Computed values

non-crystalline Ta$_{2}$O$_{5}$ with 4.7 surface OH groups per square nanometer, reaction MoCl5 → MoCl4* + Cl* at a full inhibitor layer of butanethiol (bound by BuSH + OH* → C4H9S* + H2O; 3.1 per nm²), less one molecule per cell,, 1.27 nm² cell, gas at 10 Pa
functional: transition-state theory on HSE06-D3(BJ)//r2SCAN+rVV10
remark: not checked against measurements; from a constrained structure, not a true saddle; in the adsorbed product the ligand only bridges to the surface; one patch of a glass that a learned potential made; other bonds change too; the constraint may raise the top; the product can fall back, so it assumes a further step that takes 1 s; the slab has a lower form; the top lies beyond the product, and no barrier on the way was located; with estimated vibrations
log10 of the net rate per site in s⁻¹, ignoring competing reactions (250 °C): 4.1

non-crystalline SiO$_{2}$ with 4.1 surface OH groups per square nanometer, reaction O-H* + Mo(cht)(CO)3 → O-Mo(CO)3(cht·H)* (Mo(cht)(CO)3 = tricarbonyl(cycloheptatriene)molybdenum) at a full inhibitor layer of butylphosphonic acid (bound by BuPO3H2 + OH* → PC4H10O3* + H2O; 3.4 per nm²), less one molecule per cell,, 1.45 nm² cell, gas at 10 Pa
functional: transition-state theory on HSE06-D3(BJ)//r2SCAN+rVV10
remark: not checked against measurements; one patch of a glass that a learned potential made; the product can fall back, so it assumes a further step that takes 1 s; the slab has a lower form; with estimated vibrations
log10 of the net rate per site in s⁻¹, ignoring competing reactions (150 °C): -22.7
log10 of the net rate per site in s⁻¹, ignoring competing reactions (250 °C): -21.1
log10 of the net rate per site in s⁻¹, ignoring competing reactions (350 °C): -20.0

amorphous Si$_{3}$N$_{4}$ bearing 4.3 fluorine atoms and 4.3 NH groups per square nanometer, reaction N-H* + MoF6 → N-MoF5* + HF, 1.16 nm² cell, gas at 10 Pa
functional: transition-state theory on rev-vdW-DF2//r2SCAN+rVV10
remark: this method missed its lab check on sticking probabilities; its edge-sharing tetrahedra may be unusually reactive; one patch of a glass that a learned potential made; the slab has a lower form; with estimated vibrations
log10 of the net rate per site in s⁻¹, ignoring competing reactions (150 °C): -7.3
log10 of the net rate per site in s⁻¹, ignoring competing reactions (250 °C): -5.9
log10 of the net rate per site in s⁻¹, ignoring competing reactions (350 °C): -5.0
log10 of the net rate per site in s⁻¹, ignoring competing reactions (450 °C): -4.3

bare Ru(0001), reaction C6H17N2Si* + H2O → SiMe2(NMe2)2 + OH* at a full inhibitor layer of bis(dimethylamino)dimethylsilane (bound by SiMe2(NMe2)2 → SiC6H17N2* + ½ H2; 1.9 per nm²), 1.57 nm² cell, gas at 10 Pa
functional: transition-state theory on optB88-vdW//r2SCAN+rVV10
remark: r2SCAN+rVV10 missed its lab check on layers' densities and losses; the loss may only thin the layer; the reference surface relaxed to a lower form
log10 of the net rate per site in s⁻¹, ignoring competing reactions (150 °C): -3.7
log10 of the net rate per site in s⁻¹, ignoring competing reactions (250 °C): -2.8
log10 of the net rate per site in s⁻¹, ignoring competing reactions (350 °C): -2.1
log10 of the net rate per site in s⁻¹, ignoring competing reactions (450 °C): -1.7

clean TiN(100) surface, reaction Si(nPr)(OMe)3 → Si(nPr)(OMe)2* + OMe* (Si(nPr)(OMe)3 = trimethoxy(propyl)silane), 1.16 nm² cell, gas at 10 Pa
functional: transition-state theory on rev-vdW-DF2//r2SCAN+rVV10
remark: this method missed its lab check on sticking probabilities; crowded by its periodic images; the product can fall back, so it assumes a further step that takes 1 s
log10 of the net rate per site in s⁻¹, ignoring competing reactions (150 °C): -1.6
log10 of the net rate per site in s⁻¹, ignoring competing reactions (250 °C): -1.6
log10 of the net rate per site in s⁻¹, ignoring competing reactions (350 °C): -3.9
log10 of the net rate per site in s⁻¹, ignoring competing reactions (450 °C): -5.6

clean W(110) surface, reaction Mo(CO)6 → Mo(CO)5* + CO* at a full inhibitor layer of N,N-dimethylaniline (bound by PhNMe2 → C8H10N* + ½ H2; 2.0 per nm²), less one molecule per cell,, 1.48 nm² cell, gas at 10 Pa
functional: transition-state theory on r2SCAN+rVV10
remark: not checked against measurements; from a constrained structure, not a true saddle; other bonds change too; the product can fall back, so it assumes a further step that takes 1 s; with estimated vibrations
log10 of the net rate per site in s⁻¹, ignoring competing reactions (150 °C): 2.1
log10 of the net rate per site in s⁻¹, ignoring competing reactions (250 °C): 1.7
log10 of the net rate per site in s⁻¹, ignoring competing reactions (350 °C): 1.5

amorphous MoO3 with 4.1 OH per nm² (a model of molybdenum's native oxide), reaction HfCp2Me2 → Hf(C5H5)2Me* + Me* (HfCp2Me2 = bis(cyclopentadienyl)dimethylhafnium), 1.46 nm² cell, gas at 10 Pa
functional: transition-state theory on optB88-vdW//r2SCAN+rVV10
remark: r2SCAN+rVV10 missed its lab check on sticking probabilities; an upper limit; from a constrained structure, not a true saddle; one patch of a glass that a learned potential made; with estimated vibrations
log10 of the net rate per site in s⁻¹, ignoring competing reactions (150 °C): -1.7
log10 of the net rate per site in s⁻¹, ignoring competing reactions (250 °C): -1.8
log10 of the net rate per site in s⁻¹, ignoring competing reactions (350 °C): -1.8
log10 of the net rate per site in s⁻¹, ignoring competing reactions (450 °C): -1.9

non-crystalline Al$_{2}$O$_{3}$ with 7.2 surface OH groups per square nanometer, reaction [C2H5O]* + MoF6 → F* + [C2H5O]MoF5 at a full inhibitor layer of ethanol (bound by EtOH + OH* → C2H5O* + H2O; 5.4 per nm²), 1.11 nm² cell, gas at 10 Pa
functional: transition-state theory on HSE06-D3(BJ)//r2SCAN+rVV10
remark: not checked against measurements; a higher saddle may lie on the way; from a constrained structure, not a true saddle; one patch of a glass that a learned potential made; the slab has a lower form; with estimated vibrations
log10 of the net rate per site in s⁻¹, ignoring competing reactions (250 °C): -0.9
log10 of the net rate per site in s⁻¹, ignoring competing reactions (400 °C): -0.9
log10 of the net rate per site in s⁻¹, ignoring competing reactions (550 °C): -1.0